DFT results

When Ni4Mn3As3 (space group #119) is calculated with r2SCAN, the density is 7.52 g/cm³, the cohesive energy is 4.01 eV/atom and the states at Fermi level is 0.336 per eV per atom.
We ran r2SCAN on Ni3CoGe3Sb (space group #6) and found that its density is 8.43 g/cm³, its cohesive energy is 4.28 eV/atom and its states at Fermi level is 0.41 per eV per atom.
We ran r²SCAN+rVV10 on Li3ScBi2 (space group I-42d) and found that its density is 5.26 g/cm³, its energy above competing phases is 50 meV/atom and its cohesive energy is 3.01 eV/atom.
When Na2FeO3 (space group Cc) is calculated with r²SCAN+U, the density is 3.38 g/cm³ and the energy above competing phases is 46 meV/atom.
We ran r2SCAN on CoMnP (space group #189) and found that its density is 7.09 g/cm³, its cohesive energy is 4.39 eV/atom and its states at Fermi level is 0.36 per eV per atom.
When NiZr2As2 (space group #194) is calculated with r2SCAN, the density is 7.41 g/cm³, the energy above competing phases is -32 meV/atom, the cohesive energy is 5.50 eV/atom and the states at Fermi level is 0.16 per eV per atom.
As measured, Mn3K2S4 (orthorhombic) has a density of 2.83 g/cm³ (single crystal, X-ray). When Mn3K2S4 (space group #12) is calculated with r2SCAN, the density is 2.94 g/cm³, the energy above competing phases is 32 meV/atom and the cohesive energy is 3.85 eV/atom.
When BaZnCO3F2 (space group #176) (NSP calculation) is calculated with r²SCAN+rVV10, the density is 5.10 g/cm³ and the cohesive energy is 5.37 eV/atom.
When Ti2RbO3N (space group #2) is calculated with r²SCAN+rVV10, the density is 3.93 g/cm³, the energy above competing phases is 39 meV/atom and the cohesive energy is 6.09 eV/atom.
We ran PBE on ScKSi2O6 (space group #15) and found that its density is 3.15 g/cm³, its energy above competing phases is -3 meV/atom and its cohesive energy is 6.16 eV/atom.
We ran r²SCAN+U on CrMn2I7 (space group #5) and found that its density is 4.17 g/cm³.
When FeNaF4 (NaNbO2F2 type, P21/c) is measured, the density is 3.28 g/cm³ (single crystal, measured density). When FeNaF4 (space group #65) is calculated with r²SCAN+U, the density is 3.34 g/cm³ and the energy above competing phases is 31 meV/atom.
When AlCoSi (space group #129) is calculated with r2SCAN, the density is 4.77 g/cm³, the energy above competing phases is 33 meV/atom, the cohesive energy is 4.73 eV/atom and the states at Fermi level is 0.30 per eV per atom.
We ran r2SCAN on Ruddlesden–Popper TiLaNaO4 and found that its density is 4.91 g/cm³, its energy above competing phases is -1 meV/atom and its cohesive energy is 6.25 eV/atom.
When GeSiH6Br2 (space group #8) is calculated with r²SCAN+D4, the density is 2.51 g/cm³ and the energy above competing phases is 52 meV/atom.
When YAlTe3 (space group R3m) is calculated with rev-vdW-DF2, the density is 5.02 g/cm³ and the energy above competing phases is 31 meV/atom.
Measurements on GaAgSe2 (I-42d) find a cohesive energy of 3.651 eV per atom (mass spectrometry). Measurements on GaAgSe2 (chalcopyrite, I-42d) find a density of 5.7 g/cm³ (298 K). We ran r²SCAN+rVV10 on GaAgSe2 (space group #154) and found that its density is 5.91 g/cm³, its energy above competing phases is 64 meV/atom and its cohesive energy is 3.35 eV/atom.
We ran r2SCAN on Ga5NiSc (space group #123) and found that its density is 6.73 g/cm³, its energy above competing phases is -7 meV/atom, its cohesive energy is 3.73 eV/atom and its states at Fermi level is 0.34 per eV per atom.
We ran PBE on Bi2InTl2Cs3 (space group #63) and found that its density is 5.37 g/cm³ and its cohesive energy is 1.97 eV/atom.
When Ru3ThSi2 (space group #191) is calculated with r2SCAN, the density is 10.00 g/cm³, the energy above competing phases is 55 meV/atom, the cohesive energy is 6.46 eV/atom and the states at Fermi level is 0.57 per eV per atom.
When RuCsO4 (space group #88) is calculated with PBE, the density is 3.66 g/cm³, the energy above competing phases is -85 meV/atom, the cohesive energy is 4.51 eV/atom and the states at Fermi level is 1.24 per eV per atom.
When InTl2Na (space group #225) is calculated with r2SCAN, the density is 8.41 g/cm³, the cohesive energy is 2.03 eV/atom and the states at Fermi level is 0.38 per eV per atom.
We ran PBE on Hf3GeO8 (space group #215) and found that its density is 9.32 g/cm³, its energy above competing phases is 14 meV/atom and its cohesive energy is 6.98 eV/atom.
We ran r²SCAN+U on CoZnK2F6 (space group #123) and found that its density is 3.94 g/cm³ and its energy above competing phases is 1 meV/atom.
When ReScMgO6 (space group #2) is calculated with r²SCAN+rVV10, the density is 5.16 g/cm³, the energy above competing phases is 99 meV/atom and the cohesive energy is 6.03 eV/atom.
When Li4Ge7O16 (space group #166) is calculated with r2SCAN, the density is 4.88 g/cm³ and the cohesive energy is 4.84 eV/atom.
When Zr2Cu8Be9 (space group R-3m) is calculated with r2SCAN, the density is 6.18 g/cm³, the energy above competing phases is -3 meV/atom, the cohesive energy is 4.24 eV/atom and the states at Fermi level is 0.28 per eV per atom.
We ran r²SCAN+rVV10 on BiAuRb (space group #74) and found that its density is 7.89 g/cm³, its energy above competing phases is 25 meV/atom, its cohesive energy is 2.74 eV/atom and its states at Fermi level is 0.05 per eV per atom.
When CsS3 (P-1) is measured, the density is 3.076 g/cm³ (triclinic). We ran PBE on CsS3 (space group P-1) and found that its density is 2.76 g/cm³, its energy above competing phases is 6 meV/atom and its cohesive energy is 3.03 eV/atom.
When FeYCaTe4 (space group #25) is calculated with r2SCAN, the density is 4.91 g/cm³, the energy above competing phases is 115 meV/atom, the cohesive energy is 3.93 eV/atom and the states at Fermi level is 0.10 per eV per atom.
We ran r2SCAN on ordered SmMg1.5Zn0.5 (space group #166) and found that its density is 4.97 g/cm³, its energy above competing phases is 44 meV/atom and its states at Fermi level is 0.82 per eV per atom.
When NiYGe (space group #62) is calculated with r2SCAN, the density is 6.91 g/cm³, the energy above competing phases is -35 meV/atom, the cohesive energy is 5.05 eV/atom and the states at Fermi level is 0.54 per eV per atom.